DFT results

the gas-phase dissociative electron attachment e⁻ + AlMe2(OCH2CF3) → AlMe2⁻ + OCH2CF3 by r²SCAN-D4//ωB97X-D3(BJ) (remark: not checked against measurements) → thermodynamic threshold energy at 0 K 4.20 eV
e + CFI2 → F + CI2+ + 2e (dissociative ionization, gas phase) by ωB97M-V//ωB97X-D3(BJ) (remark: not checked against measurements) → thermodynamic threshold energy at 0 K 12.56 eV
the gas-phase dissociative ionization e⁻ + SnCl2(OMe2) → SnCl(OMe2)⁺ + Cl + 2 e⁻ by ωB97M-V//ωB97X-D3(BJ) (remark: not checked against measurements) → thermodynamic threshold energy at 0 K 10.17 eV
gas-phase dissociative electron attachment e⁻ + InCl3(NHMe2) → InCl2(NHMe2) + Cl⁻ by PBE0-D3(BJ)//ωB97X-D3(BJ) (remark: not checked against measurements) → thermodynamic threshold energy at 0 K 0.47 eV
reaction IrHCl3(g) + e⁻ → IrHCl2(g) + Cl⁻(g) by ωB97M-V//ωB97X-D3(BJ) (remark: not checked against measurements) → thermodynamic threshold energy at 0 K -1.25 eV
gas-phase dissociative ionization e⁻ + AsH2(NHMe) → AsH2 + NHMe⁺ (rearranged) + 2 e⁻ by r²SCAN-D4//ωB97X-D3(BJ) (remark: not checked against measurements) → thermodynamic threshold energy at 0 K 8.47 eV
gas-phase ion-pair formation e⁻ + GeH3(OSiMe3) → GeH3⁻ + OSiMe3⁺ (rearranged) + e⁻ by PBE0-D3(BJ)//ωB97X-D3(BJ) (remark: not checked against measurements) → thermodynamic threshold energy at 0 K 8.71 eV
the gas-phase dissociative ionization e⁻ + InH3(NMe3) → InH3 + NMe3⁺ + 2 e⁻ by r²SCAN-D4//ωB97X-D3(BJ) (remark: not checked against measurements) → thermodynamic threshold energy at 0 K 8.40 eV
the gas-phase ion-pair formation e⁻ + SiCl2(SMe) → SiCl(SMe)⁺ + Cl⁻ + e⁻ by PBE0-D3(BJ)//ωB97X-D3(BJ) (remark: not checked against measurements) → thermodynamic threshold energy at 0 K 8.07 eV
the gas-phase dissociative ionization e⁻ + GaMe(NHtBu) → GaMe⁺ + NHtBu + 2 e⁻ by ωB97M-V//ωB97X-D3(BJ) (remark: not checked against measurements) → thermodynamic threshold energy at 0 K 9.61 eV
reaction NbO(NH2)(g) + e⁻ → NbO⁻(g) + NH2(g) by ωB97M-V//ωB97X-D3(BJ) (remark: not checked against measurements) → thermodynamic threshold energy at 0 K 2.51 eV
gas-phase dissociative electron attachment e⁻ + Sn(vinyl) → Sn⁻ + C2H3 by CCSD(T)//ωB97X-D3(BJ) (remark: not checked against measurements) → thermodynamic threshold energy at 0 K 1.39 eV